α-cristobalite SiO2(101) with a single-silanol surface concentration of 4.9 × 10¹⁴ cm⁻², reaction O-AlMeCl* + NH3 → O-AlMe(NH2)* + HCl (co-reactant's ligand exchange; following O-H* + AlMe2Cl → O-AlMeCl* + CH4; the grafted Al is bonded to one O and one OH of the surface), lateral cell size 1.63 nm² / r²SCAN+rVV10 (remark: includes a rearrangement of the surface) / ZPE contribution to the adsorption energy of the intact reactant: 0.12 eV